Calculated properties

U2OsIr5 (P4/mmm) was studied in DFT (r2SCAN), where its net spin moment equals 0.00 μB/atom.
Mg2MnH7 (No. 44) was studied in DFT (r2SCAN), where its net spin moment equals 0.00 μB/atom.
Within DFT (r2SCAN), LaW2Si2C (No. 123) is found to have a net spin moment of 0.00 μB/atom.
KMnO2 (No. 12) was studied in r2SCAN+U, where its net spin moment equals 0.00 μB/atom.